Simulation summary

Q: What does HSE give for Nb2Au (P4/nmm)?
A: The mean density of states in a window of roughly ±0.2 eV centred on EF is 0.591 states/eV per atom.

Task: estimate the GGA-PBEsol result for the (100) surface of Ti2Pt2In (P4/mbm) (3.7 Å film).
Answer: computed band-gap energy 0.00 eV

Task: estimate the GGA-PBEsol result for Cu3SbSe4 (P-43m).
Answer: mean density of states in a window of roughly ±0.4 eV centred on EF 0.445 states/eV per atom

Task: estimate the GGA-PBEsol result for Cu-site Sb (Sb_Cu) in chalcopyrite copper gallium telluride (sublattice concentration 1/8) (remark: doubtful).
Answer: substitution energy E_sub 2.78 eV

Q: What does PET-OMat-S (machine-learned potential) give for MoAs2 (molybdenum diarsenide) (Cmc2_1)?
A: The formation energy from the elements is -0.19 eV atom⁻¹.

Q: What does GGA-PBEsol give for the (10-10) face of Ti6SnSb2 (P-62m) (slab thickness = 18.6 Å)?
A: The surface energy γ is 1.73 J m⁻².

Q: What does HISS give for the (100) face of Si2CSn (Fmm2) (slab thickness = 9.2 Å)?
A: The VBM depth below vacuum is 5.39 eV.

Q: What does BEEF-vdW give for a (111)-oriented film of Fr2WBr6 (film thickness ~12 Å, plane indexed on the ordered lattice, I replacing the outermost Br atoms)?
A: The electron work function is 4.28 eV.

Q: What does LDA give for Se substituting for P (site 4 of 6) in GaAl2P3 (Pm) (1 in 12)?
A: The computed largest eigenvalue gap in the neighborhood of the Fermi level is 1.265 eV and the computed E_LUMO − E_HOMO is 0.000 eV.

Task: estimate the SCAN+rVV10 result for the (11-20) surface of Ga2Al2NP3 (P3m1) (9.2 Å film).
Answer: EA 3.71 eV

Q: What does PET-MAD-S 1.6 (machine-learned potential) give for Cs2Rb4Au6Sb3As (Pm)?
A: The G_VRH is 8.02 GPa, the Young's modulus (Voigt–Reuss–Hill average) is 21.27 GPa, the maximum zone-centre vibrational frequency of the computational cell is 209.5 cm⁻¹, the energy of mixing ΔE_mix (reference states: CsRb2Au3Sb2 and CsRb2Au3As2, both in space group R-3m) is -0.505 meV atom⁻¹, the ν_VRH is 0.327 and the aggregate compressional wave velocity VP is 2.128 km s⁻¹.

Task: estimate the HSE result for the (110) face of YScN2 (I4_1/amd) (slab thickness = 6.6 Å).
Answer: mean nearest-neighbor separation 2.116 Å, slab thickness between the outermost nuclei 4.952 Å and minimum distance between any two atoms 2.073 Å

Q: What does r²SCAN give for a (11-20) film of LaCrAs2 (about 8 Å thick (on the ordered crystal's own axes))?
A: The electron work function is 3.63 eV.

Task: estimate the HSE result for Br-site S (S_Br) in a sheet of RhTeBr (sublattice concentration 1/12).
Answer: a-axis length 3.736 Å, b lattice parameter 6.722 Å, separation of the outermost nuclei along the surface normal 3.016 Å, average bond length at the dopant site (3 nearest neighbors) 2.337 Å and relative change in area per atom -0.258 %

Task: estimate the LDA result for Pb2CdS3 (Imm2).
Answer: electron band mass 0.23 m0

Task: estimate the r2SCAN+SOC result for Sr2SbBr (I4_1/amd).
Answer: average volume per atom 36.6 Å³/atom

Q: What does HSE give for the (100) surface of BaNi3Ga2 (P-1) (8.2 Å film)?
A: The electron work function is 2.79 eV.

Task: estimate the PBEsol+DMFT result for Y2VIr2Rh (C2/m).
Answer: highest long-lived on-site d-electron moment in the paramagnetic (PM) phase 0.258 μ_B, largest equal-time local magnetic moment of any d shell 1.867 μ_B and quasiparticle mass renormalisation 1.156

Q: What does GGA-PBEsol give for a neutral Li-on-La antisite in LiLaC2O6 (C2/c) (40-atom cell)?
A: The net spin magnetic moment per cell is 2 μ_B and the maximum local spin moment is 0.145 μ_B.

Q: What does WC give for the (10-10) surface of Sc3Pt2Sn3 (P-62m) (12.8 Å film)?
A: The electron work function is 3.87 eV.

Q: What does GGA-PBEsol give for HfZr3N2 (Cmmm)?
A: The mean density of states in a window of roughly ±0.4 eV centred on EF is 0.499 states/eV per atom.

Q: What does r²SCAN give for neutral C in an interstitial position (C_i) in HfZr3P4 (Pm-3m) (supercell of 32 atoms)?
A: The mean density of states in a window of roughly ±0.4 eV centred on EF is 0.413 states/eV per atom.

Q: What does BEEF-vdW give for a (11-20)-oriented film of KZrTe2 (ca. 8 Å thick, in the ordered crystal's own setting)?
A: The mean density of states in a window of roughly ±0.2 eV centred on EF is 0.588 states/eV per atom.

Task: estimate the HSE result for the (010) face of Sc4BBr3Cl2 (C2/m) (slab thickness = 3.6 Å).
Answer: computed band-gap energy 0.83 eV

Task: estimate the r2SCAN+SOC result for Au-site Ga (Ga_Au) (site 2 of 4) in Au4AgCu2Sn5 (P3m1) (sublattice concentration 1/12) (remark: doubtful: it includes the strain energy of another functional's geometry).
Answer: substitution energy E_sub 0.51 eV

Q: What does MS0 give for Y4InSe3 (I4/mmm)?
A: The formation energy from the elements is -1.58 eV atom⁻¹.

Q: What does HSE give for BaLa2Pt (R-3m)?
A: The computed band-gap energy is 0.00 eV.

Task: estimate the vdW-DF3-opt1 result for the neutral Sb vacancy (V_Sb) in a sheet of TiSbSe4 (supercell of 36 atoms).
Answer: electron work function 5.76 eV

Q: What does r2SCAN+D3(BJ) give for InGa5TeS5 (Cm)?
A: The computed band-gap energy is 1.65 eV.

Task: estimate the HSE result for Ba2Cu2CoO2S2 (I4/mmm) (remark: doubtful).
Answer: computed band-gap energy 0.64 eV

Q: What does LDA give for the (110) face of CaPtAs (Pmc2_1) (slab thickness = 3.9 Å)?
A: The EA is 2.60 eV.

Task: estimate the GAM result for the neutral Sn vacancy (V_Sn) (site 6 of 6) in Sn6Ge5Si (P3m1) (36-atom host supercell, chemical potentials taken from the elemental phases) (remark: doubtful: it includes the strain energy of another functional's geometry).
Answer: formation energy -0.45 eV